Computed values

When P42/nmc Hf0.5Zr0.5O2 containing 3.12 cation% Y, 3.12 cation% Ga and compensating vacancies on 1.56% of O sites (unstressed, disorder represented by a single Hf15Zr15YGaO63 quasirandom cell) is calculated with HSE06 on r2SCAN+rVV10 geometries (remark: not checked against measurements), the calculated bandgap energy (counting any defect levels) is 5.75 eV. We ran GGA-PBEsol on wurtzite AlN with Mg on 8.33% of the cation sites and Si on 8.33% of the cation sites ((0001) film at +1% biaxial strain, one quasi-random Al40Mg4Si4N48 cell) (remark: the same calculation in r2SCAN+rVV10 missed its lab check) and found that its kt2 (electromechanical coupling) is 10.3 %. When interstitial H in a non-crystalline In-Ga-Zn mixed oxide (In:Ga:Zn = 3:1:2 by moles of metal) (sample-averaged, E_F = CBM, ½H2 reference) is calculated with r²SCAN (remark: a learned potential made the glass; the activation energy is too high, to judge by measurements), the E_form,min + E_mig (long-range), charge +1 is -0.17 eV. When the reaction Cl* + SiH4 → H* + SiH3Cl on Si0.5Ge0.5(100)-(2×1), with one Cl on each dimer atom (1.22 nm² cell) is calculated with optB88-vdW//r2SCAN+rVV10 (remark: not checked against measurements; one random arrangement of the alloy), the adsorbed-product state energy with respect to the isolated reactants is -0.17 eV and the overall reaction energy, separated reactants to separated products is -0.13 eV. We ran HSE06 on r2SCAN+rVV10 geometries on a freestanding ZrO2 membrane with (011) faces and 8 cation layers, derived from the polar oIII polymorph (Pca2_1) (38 Å² surface cell with 1 × (3 O removed, 2 N substituted in) on each side, polar along [001]) (remark: not checked against measurements; it may have no barrier to the lower form; only metastable) and found that its vacuum level on the side the polarization points toward minus that on the opposite side is -1.05 eV. When the dissociation of aqueous [Mg(H2O)6]²⁺ into [Mg(OH)(H2O)5]⁺ and H⁺ is calculated with ωB97M-V/C-PCM//B3LYP-D4 with no outer waters and a literature proton hydration energy (remark: the same calculation in ωB97M-V/SMD missed its lab check), the acid dissociation constant (pKa) at 25 °C is 9.3. We ran HISS on a Si dangling bond (backed by three O) with added H near the interface of SiO2 on Si(001) (model 4) (3.8 Å from interface 1 on the amorphous SiO2 side) (remark: one site in one model; a lower structure may be missing; the same calculation in HSE06 missed its lab check) and found that its passivation reaction energy ΔE_r (products minus reactants, H2 molecules as the atom reservoir, E_F at mid-gap of Si) is -1.33 eV. We ran r2SCAN+rVV10 on the ligand transfer F* + HI → I* + HF, which hands I to a top Al atom (originally bonded to 3 O and 3 F) on fluorinated alpha-Al2O3(0001), 15.3 F/nm² (surface area of 1.37 nm² per cell) (remark: not checked against measurements) and found that its adsorption energy of the reactant in the initial state, negative when bound is -0.16 eV, its overall reaction energy, separated reactants to separated products is 1.92 eV, its energy of the adsorbed product state with respect to the separated reactants is 1.75 eV and its ΔE_des of the gaseous product is 0.17 eV. We ran r2SCAN+rVV10//rev-vdW-DF2 on CH2CH* dissociation to CH2C* + H* at the (0001) surface of ruthenium (remark: the same calculation in rev-vdW-DF2 missed its lab check) and found that its forward activation barrier from the adsorbed reactant is 0.09 eV. When a Zn atom (bonded to 4 O; 2.79 Å from the defect) at interstitial H (charge +1; as a hydroxyl; nearest metals Zn at 2.3 Å, Zn at 2.4 Å, Zn at 2.5 Å, Zn at 2.6 Å and In at 2.7 Å) in amorphous 1:1:4 indium-gallium-zinc oxide is calculated with HSE06 on r2SCAN geometries (remark: such values missed their lab check; a learned potential made the glass; the sign means little, as η is near 1), the ⁶⁷Zn quadrupolar coupling constant C_Q is -9.3 MHz. When the (11-27) symmetric tilt grain boundary about the [1-100] axis in hcp Zr is calculated with LAK + Landauer transport (remark: the same calculation in r2SCAN missed its lab check; may depend on the cell's size), the specific resistance is 3.42 fΩ m², the average probability of electron reflection is 65.3 % and the Landauer conductance per unit area is 0.1909 ×10¹⁵ S/m². We ran r2SCAN on r2SCAN+rVV10 geometries on the reaction Si-CH3 + H2S → Si-SH + CH4 of one molecule with one Si-CH3 bond in methyl-terminated OSG (SiCOH) with Me/Si ≈ 0.67 (Si27C18O45H54 cell) (single typical site: bond length 1.85 Å, Si under attack with 3 O and 1 C neighbors, departing C with 3 H and 1 Si neighbors and angles to the bond of 108°, 112° and 113°) (remark: the same calculation in r2SCAN+rVV10 missed its lab check on reaction energies; the glass is a bond-switching model) and found that its overall reaction energy from the separated molecule and glass to the reacted glass and gaseous by-product (negative if exothermic) is -0.63 eV.